Calculated properties

Cr₂Ge₃O₁₀ (Cm, #8)
functional: r2SCAN+rVV10
volume per atom: 9 Å³ per atom

O₅WZn₂ (C2/c, #15)
functional: r²SCAN
volume per atom: 13 Å³ per atom

Bi₂HfNiO₆ (P2₁/c, #14)
functional: r2SCAN+U+rVV10
volume per atom: 13 Å³ per atom

CdAuS2 (P-1)
functional: r²SCAN
volume per atom: 22 Å³ per atom

Ag₃Ba₃V₄ (Pmma, #51)
functional: r²SCAN
volume per atom: 27 Å³ per atom

TlFeO(CO3) (P21/c)
functional: r2SCAN+U
volume per atom: 13 Å³ per atom

As₂BaTi (Cmce, #64)
functional: r²SCAN
volume per atom: 30 Å³ per atom

Al₂GeSe₆Zn (P1, #1)
functional: r2SCAN+rVV10
volume per atom: 25 Å³ per atom